formula  system  method  remark  result
RhO(chd)* → RhO* + chd* on the Rh(100) surface  chd: 1,3-cyclohexadiene  rev-vdW-DF2  this method puts whole depositions too far uphill  reaction energy with each species adsorbed separately -0.06 eV
c-boron nitride  complex of nitrogen-site sulfur and nitrogen-site carbon (S$_{\mathrm{N}}$–C$_{\mathrm{N}}$), charge +1, spin 1/2, about Cs symmetry, nucleus: S with 4 B at 1.79 to 1.81 Å, part of the defect, 2.5 Å from the atom with the most spin  PBEsol on HSE06 geometries  -  ³³S nuclear quadrupole coupling constant -5.48 MHz; net unpaired spin inside the atomic Voronoi polyhedron 0.077 electrons
stibnite diantimony trisulfide  antimony-site carbon (C$_{\mathrm{Sb}}$), Wyckoff 4c, CN = 5 (S), d$_{avg}$ = 2.70 Å  HSE06 hybrid DFT  a charge may not be stable; not checked against measurements  (0/+1) donor level above the valence band 1.38 eV; (0/+1) donor level below the conduction band 0.46 eV; (-1/0) acceptor level above the valence band 1.57 eV; (-1/0) acceptor level below the conduction band 0.27 eV
abstraction Nb(CH$_3$)$_3$Cl$_2$(g) + SiCl$_3$(g) → Nb(CH$_3$)$_3$Cl(g) + SiCl$_4$(g)  -  CCSD(T)//ωB97X-D3(BJ)  the same calculation in ωB97M-V missed its lab check on transition metals' reaction enthalpies  reaction enthalpy ΔH$_r$ (298 K) -77.3 kJ/mol